Computed values

Calculations on the reaction Ru(PhEt)(chd)* → Ru(cyclo[C(CHCH3)CHCHCHCHCH])(chd)* + H* on Ru(10-11) (PhEt: ethylbenzene, chd: 1,3-cyclohexadiene) with harmonic transition-state theory on rev-vdW-DF2 (remark: this method missed its lab check on barriers) yield a lg(k$_{fwd}$/s⁻¹) at 200 °C of 10.0, a lg(k$_{fwd}$/s⁻¹) at 300 °C of 10.6, a lg(k$_{fwd}$/s⁻¹) at 400 °C of 11.0, a log10 of the reverse rate constant in s⁻¹ at 300 °C, per site at unit coverages of -20.6 and a log10 of the fraction of gas-phase collisions with the surface that lead to reaction at 300 °C of 0.0. With HSEsol, we obtain for interstitial H next to interstitial O in alpha-quartz SiO2 (P3221) (in its lowest form at each charge) (remark: the supercell may bias an open shell's anisotropy; not checked against measurements) a dE_f/dε for biaxial strain in the (001) plane, tension positive, q = 0 of -95 meV/%, a dE_f/dε for uniaxial stress ∥ [100] (ε > 0 in tension, q = 0, min. over orientations) of -47 meV/% and a highest slope of formation energy vs. tensile strain among defect orientations, uniaxial stress along [100], charge 0 of -33 meV/%.